Calculated properties

## orthorhombic YPtGe2 in Immm, relaxed using the r2SCAN functional, a the shortest axis and c the longest
r2SCAN with spin–orbit coupling + Boltzmann transport with a constant mean free path results
remark: the same calculation in r2SCAN missed its lab check; so anisotropic that a polycrystal's value can lie far from the mean
low-field Hall coefficient R_0 for H ∥ a at T = 295 K: 3.43 ×10⁻¹⁰ m³/C
ordinary R_H at 295 K (H ∥ b, low-field limit, negative if electron-like): 3.54 ×10⁻¹⁰ m³/C
low-field ordinary Hall coefficient R_H at 295 K for B ∥ c: 7.91 ×10⁻¹⁰ m³/C
direction-averaged ordinary low-field Hall coefficient R_H at 295 K (negative for electrons): 4.96 ×10⁻¹⁰ m³/C